Computed values

According to DFT-HSE06, intermetallic Zr2AgAl (space group P4/mmm) (+1.5% strain applied along the [110] axis) has a calculated electronic band gap of 0.0 eV.